DFT results

AuVO4 (space group P42/m, no. 84); DFT-PBE; cell volume per atom 19 Å3/atom
Lu2Co3Be14 (space group R-3m); DFT-r2SCAN; cell volume per atom 10 Å3/atom
Ca3O(CN2)2 (space group P-3m1); DFT-r2SCAN; cell volume per atom 14 Å3/atom
MoSBr (space group F-43m); r2SCAN+D4; cell volume per atom 21 Å3/atom